Calculations on Rb16CoFe15F48 (Fmmm) with r2SCAN+U yield a theoretical density of 4.53 g/cm^3 and an energy relative to competing phases of 0 meV atom⁻¹.
Calculations on the (100) surface of rock-salt ZrN (Fm-3m) (slab: large) with the study of adsorption in HSE06+D4 (starting from r2SCAN's structures) yield a ΔE_ads of O (HSE06-D4) of -0.927 eV.
With r2SCAN, we obtain for Ni2TiSi (Fm-3m) a theoretical density of 6.78 g/cm^3, an energy relative to competing phases of 109 meV atom⁻¹, a cohesive energy per atom of 5.30 eV/atom and a density of states at the Fermi energy of 0.54 per eV per atom.
Calculations on Cu30Si2H (P4/mmm) (no spin) with r2SCAN yield a volume of 11 Å^3/atom.
Calculations on pyrite-type MgTe₂ (Pa-3) with r2SCAN+rVV10 yield a hydrogenic donor binding energy of 47.1 meV, an effective Bohr radius of a hydrogenic donor of 12.3 Å and an ε_static (point-charge screening) of 12.5.
With the study of a defect (r2SCAN+rVV10, against HSE06's band edges), we obtain for Al at an interstitial site in ReTe₂ (P-1) a ΔHf of the defect at EF = E_VBM + Eg/2 in its most favorable growth limit of 2.52 eV and an interstitial formation energy at mid-gap (elemental reference) of 1.58 eV.
Calculations on a (2 1 0) slab of Bi₈Ni₇FeY₈ (F-43m) with r2SCAN yield a surface energy per unit area of 1.2 J m-2.
Calculations on LaSbS3 (P212121) with a fit to the RPA's screening (on r2SCAN's bands) yield a range-separation parameter μ of 1.28 Å⁻¹.
Calculations on tetragonal GeS₂ (I-42d) (start: r²SCAN) with G₀W₀@r2SCAN yield a lowest direct QP gap from one-shot GW starting from r2SCAN of 4.27 eV and a r2SCAN-based G0W0 direct–fundamental gap difference of 0.18 eV.
Calculations on 1T-CoTe₂ with r2SCAN+rVV10 yield a heat of formation of -0.2 eV/atom. In the lab, CoTe2 (Pnnm) shows a formation enthalpy of -19.5 kcal/mol (measured at 603-723 K, corrected to 298 K with estimated heat capacity change, emf cell).
Calculations on AlGa₂Fe₆ (C2/m) with r2SCAN yield a theoretical density of 7.40 g/cm^3, an energy relative to competing phases of 27 meV atom⁻¹, a cohesive energy per atom of 4.27 eV/atom and a density of states at the Fermi energy of 0.41 per eV per atom.
Calculations on ZrGa₄O₈ (C2/m) with HSE06 yield a volume of 12 Å^3/atom.
With r2SCAN, we obtain for Al₈Fe₄Dy (I4/mmm) a theoretical density of 5.29 g/cm^3, an energy relative to competing phases of -28 meV atom⁻¹ and a density of states at the Fermi energy of 0.47 per eV per atom.
Calculations on TiSi (Fm-3m) with r2SCAN yield a heat of formation of -0.5 eV/atom. As measured, TiSi (orthorhombic, Pnma) has a formation enthalpy of -39.2 kcal/mol.
With r2SCAN+rVV10, we obtain for AlHg₂LiSe₄ (I-4) a net spin moment of 0.0 μB per atom.
Calculations on ilmenite-type TlSbO3 (R-3) with vdW-DF-cx yield a heat of formation of -1.3 eV/atom.